Computed values

Ca₄Ta₂O₉ [No. 14], chlorine atom occupying an oxygen lattice site (ClO), site 4e at 0.17 0.17 0.55; r²SCAN with HSE06 band edges (remark: further charges may be stable); (+1/0) donor level above the valence band 4.81 eV; donor ionization energy (+1/0) 0.77 eV